{"formula": "BaSr2", "sg": "Cmcm", "xc": "DFT-r2SCAN", "elastic constant (C11) [GPa]": 21.6, "elastic constant (C12) [GPa]": 9.8, "elastic constant (C13) [GPa]": 2.8, "elastic constant (C22) [GPa]": 21.6, "elastic constant (C23) [GPa]": 3.0, "elastic constant (C33) [GPa]": 23.5}